Simulation summary

## O vacancy close to the Si(001)/HfO₂ interface, 2.7 Å into the amorphous HfO2 from interface 1, the upper (001) face of Si against HfO2, total charge 0, reaction: the O vacancy + H2 → 2 H on its cations
HISS results
remark: one path at one site in one model; the H2 is bound to the site; a doubtful saddle; no saddle lies above both ends; not checked against measurements
energy of the transition state with respect to the neutral site plus free H₂: 0.65 eV

## O-vacancy defect near the interface of an amorphous La₂O₃ film on amorphous SiO₂, 2.4 Å into the amorphous La2O3 from interface 1, total charge 0, reaction: the O vacancy + H2 → 2 H on its cations
r²SCAN+rVV10 results
remark: one path at one site in one model; a doubtful saddle; no saddle lies above both ends; a lower spin state wasn't relaxed; not checked against measurements
energy of the transition state with respect to the neutral site plus free H₂: 0.04 eV